Simulation summary

Compound  Space group  Functional  Result
trigonal DyTbCs2S4  #164  r2SCAN+rVV10  electron density of states mass 1.2 m_e; effective density of conduction states at 300 K 3.1e+19 per cm³; distance to the next conduction band 0.33 eV; hole mass 1.3 m_e; hole density of states mass 3.7 m_e; effective density of valence states at 300 K 1.8e+20 per cm³
monoclinic Rh3Ca2O8  #12  r²SCAN  electron density of states mass 10 m_e; effective density of conduction states at 300 K 8e+20 per cm³; distance to the next conduction band of its spin 0.01 eV; hole mass 4.1 m_e; hole density of states mass 6.1 m_e; effective density of valence states at 300 K 3.8e+20 per cm³
MnTaO4  P-1  r2SCAN+U  electron density of states mass 4.5 m_e; effective density of conduction states at 300 K 2.4e+20 per cm³; distance to the next conduction band of its spin 0.25 eV; hole mass 3.3 m_e; hole density of states mass 6.6 m_e; effective density of valence states at 300 K 4.3e+20 per cm³
rhombohedral MgSO3  #148  r²SCAN  electron density of states mass 11 m_e; effective density of conduction states at 300 K 9.4e+20 per cm³; distance to the next conduction band 0.38 eV; hole mass 5.7 m_e; hole density of states mass 10 m_e; effective density of valence states at 300 K 8.1e+20 per cm³
monoclinic Zn2MoO7Te  #4  r²SCAN  electron density of states mass 2.6 m_e; effective density of conduction states at 300 K 1.1e+20 per cm³; distance to the next conduction band 0.03 eV; hole mass 7.4 m_e; hole density of states mass 10 m_e; effective density of valence states at 300 K 8e+20 per cm³
Ba3BiSb  P21/c  r2SCAN+rVV10  electron density of states mass 0.25 m_e; effective density of conduction states at 300 K 3.1e+18 per cm³; distance to the next conduction band 0.20 eV; hole mass 2.0 m_e; hole density of states mass 3.6 m_e; effective density of valence states at 300 K 1.7e+20 per cm³
Rb5TaS4F2  Amm2  r2SCAN+rVV10  electron density of states mass 2.6 m_e; effective density of conduction states at 300 K 1e+20 per cm³; distance to the next conduction band 0.01 eV; hole mass 6.9 m_e; hole density of states mass 8.4 m_e; effective density of valence states at 300 K 6.2e+20 per cm³
orthorhombic Na2SeO4  #63  r²SCAN  electron density of states mass 0.55 m_e; effective density of conduction states at 300 K 1e+19 per cm³; distance to the next conduction band 1.52 eV; hole mass 3.7 m_e; hole density of states mass 3.8 m_e; effective density of valence states at 300 K 1.9e+20 per cm³
KLiGa2H8  R-3  r²SCAN  electron density of states mass 2.9 m_e; effective density of conduction states at 300 K 1.3e+20 per cm³; distance to the next conduction band 0.36 eV; hole mass 1.6 m_e; hole density of states mass 5.4 m_e; effective density of valence states at 300 K 3.1e+20 per cm³
YTiSi2O7  C2  r2SCAN+U  electron density of states mass 13 m_e; effective density of conduction states at 300 K 1.2e+21 per cm³; distance to the next conduction band of its spin 0.00 eV; distance to the conduction bottom of the other spin 0.62 eV; hole mass 30 m_e; hole density of states mass 18 m_e
trigonal SrCl2·6H2O  #150  r2SCAN+rVV10  electron density of states mass 0.47 m_e; effective density of conduction states at 300 K 8e+18 per cm³; distance to the next conduction band 2.19 eV; hole mass 3.1 m_e; hole density of states mass 5.2 m_e; effective density of valence states at 300 K 3e+20 per cm³
monoclinic PdBi2F8  #12  r2SCAN+rVV10  electron density of states mass 14 m_e; effective density of conduction states at 300 K 1.3e+21 per cm³; distance to the next conduction band of its spin 0.02 eV; hole mass 4.5 m_e; hole density of states mass 5.2 m_e; effective density of valence states at 300 K 3e+20 per cm³